compound  space group  system  method  calculated lowest direct band-gap energy E_dir [eV]
Ba2LiRbCl6  P4/mmm, tetragonal  3 GPa  PBEsol  3.811